Ag2CdSnTe4 (silver cadmium tin telluride) [#121] by r2SCAN+rVV10 → modulus of rigidity 13 GPa, E 35 GPa